When Mo6Ti (C2/m) is calculated with DFT (PBEsol) (remark: without LO-TO splitting), the top zone-centre optical mode is 275 1/cm.
We ran r2SCAN meta-GGA on a neutral vacancy on the Ge sublattice (VGe) (next to 1 Ge and 3 Si) in ordered Ge0.375Si0.625 (Cmm2) (32-atom cell) and found that its average outward displacement of the defect's nearest neighbors is -0.283 Å and its greatest distance moved by any host atom is 0.471 Å.
We ran DFT (PBEsol) on a neutral vacancy on the Co sublattice (VCo) in NiCoHfSi2 (I-4m2) (25-atom cell) and found that its density of electronic states g(E) within roughly 0.4 eV on either side of the Fermi level is 0.585 states/eV per atom, its total spin magnetic moment of the cell is 0.006 Bohr magnetons and its largest local magnetic moment (spin contribution) is 0.001 Bohr magnetons.
When the (010) surface plane of TiSiO4 (titanium orthosilicate) (Cmmm) (15.9 Å film) is calculated with DFT (PBE), the surface energy σ is 0.97 J/m².